## gas-phase oxidative addition TaHCp2 + N2H4 → TaH(NH2)2Cp2
ωB97M-V//ωB97X-D3(BJ) results
remark: this method missed its lab check on activation energies; strong spin-orbit coupling is left out
H(TS) − H(separated reactants) at 298 K for triplet step 2 of 2: 159.3 kJ mol⁻¹

## InGaZnO₄ in the amorphous state, O atom (bonded to 1 In, 2 Ga and 1 Zn; 2.65 Å from the defect) at an O vacancy holding one H (charge -1; as H on metal; the missing O was bonded to 2 In and 1 Zn; nearest metals In at 1.8 Å, In at 1.9 Å, Zn at 2.2 Å, Ga at 2.8 Å and Ga at 3.0 Å)
LAK on r2SCAN geometries results
remark: such values missed their lab check; a learned potential made the glass; the structure isn't a minimum in HSE06; it may ionize in a larger cell; metals trap two of the electrons, and in HSE06 such forms are almost never as stable as charge +1
nuclear quadrupole coupling constant C_Q of ¹⁷O: -1.85 MHz